First-principles data

When an O atom (bonded to 1 In and 2 Ga at 1.87 to 2.07 Å) in low-density a-InGaZnO4 model with ρ = 5.24 g·cm⁻³ (pristine, quenched model 6) is calculated with LAK on r²SCAN geometries (remark: such values missed their lab check; a learned potential made the glass), the quadrupole coupling C_Q of ¹⁷O is 4.45 MHz. We ran LAK on r²SCAN geometries on an O atom (bonded to 2 In and 2 Ga at 1.85 to 2.36 Å) in non-crystalline In-Ga oxide of metal composition In:Ga = 1:1 (pristine, quenched model 1) (remark: such values missed their lab check; a learned potential made the glass) and found that its quadrupole coupling C_Q of ¹⁷O is 2.71 MHz. We ran HSE06 on r²SCAN geometries on an O atom (bonded to 4 In; 3.99 Å from the defect) at an O vacancy holding one H (charge -1; as H on metal; the missing O was bonded to 2 In and 1 Ga; nearest metals In at 1.9 Å, In at 2.1 Å, Ga at 2.9 Å, In at 3.1 Å and Ga at 3.2 Å) in a-InGaZnO (In:Ga:Zn = 4:2:3) (remark: such values missed their lab check; a learned potential made the glass; it may ionize in a larger cell; metals trap two of the electrons, and in HSE06 such forms are almost never as stable as charge +1; includes a lasting rearrangement of the glass) and found that its quadrupole coupling C_Q of ¹⁷O is -1.52 MHz. When an O atom (bonded to 1 In and 3 Zn; 3.04 Å from the defect) at interstitial H (charge -1; as a hydroxyl; nearest metals Zn at 2.3 Å, In at 2.5 Å, Zn at 2.5 Å, In at 2.6 Å and Ga at 2.7 Å) in a-InGaZnO (In:Ga:Zn = 2:1:2) is calculated with r2SCAN meta-GGA (remark: such values missed their lab check; a learned potential made the glass; it may ionize in a larger cell; metals trap two of the electrons, and in HSE06 such forms are almost never as stable as charge +1; includes a lasting rearrangement of the glass), the quadrupole coupling C_Q of ¹⁷O is 1.68 MHz and the field-gradient asymmetry η is 0.67. We ran LAK on r²SCAN geometries on an O atom (bonded to 1 In and 2 Ga; 3.04 Å from the defect) at an O vacancy holding one H (charge +1; as H on metal; the missing O was bonded to 2 In, 1 Ga and 1 Zn; nearest metals Ga at 1.9 Å, Zn at 2.5 Å, In at 2.7 Å, In at 3.1 Å and In at 3.6 Å) in a-InGaZnO (In:Ga:Zn = 3:2:1) (remark: such values missed their lab check; a learned potential made the glass; the sign means little, as η is near 1) and found that its quadrupole coupling C_Q of ¹⁷O is -3.79 MHz. We ran HSE06 on r²SCAN geometries on an O atom (bonded to 4 In at 2.08 to 2.50 Å) in a-InGaZnO (In:Ga:Zn = 4:1:1) (pristine, quenched model 2) (remark: such values missed their lab check; a learned potential made the glass) and found that its quadrupole coupling C_Q of ¹⁷O is -2.63 MHz. When an O atom (bonded to 3 Ga at 1.80 to 1.90 Å) in a-InGaZnO (In:Ga:Zn = 2:3:1) (pristine, quenched model 1) is calculated with r²SCAN with semicore states (remark: such values missed their lab check; a learned potential made the glass), the quadrupole coupling C_Q of ¹⁷O is 5.17 MHz. When an O atom (neighbours Zn at 1.96 Å (which has 4 O), In at 2.16 Å (5 O), In at 2.31 Å (5 O), In at 2.38 Å (6 O); 2.37 Å from the defect) at an O vacancy (charge +2; the missing O was bonded to 4 In; nearest metals In at 2.0 Å, In at 2.1 Å, In at 2.3 Å, In at 2.6 Å and In at 3.4 Å) in amorphous In-Zn oxide (In:Zn = 2:1) is calculated with HSE06 on r²SCAN geometries (remark: such values missed their lab check; a learned potential made the glass), the quadrupole coupling C_Q of ¹⁷O is -1.62 MHz and the field-gradient asymmetry η is 0.55. We ran r2SCAN meta-GGA on an O atom (bonded to 3 Ga at 1.88 to 1.96 Å) in non-crystalline In-Ga oxide of metal composition In:Ga = 1:5 (pristine, quenched model 1) (remark: such values missed their lab check; a learned potential made the glass) and found that its quadrupole coupling C_Q of ¹⁷O is -2.93 MHz and its field-gradient asymmetry η is 0.86.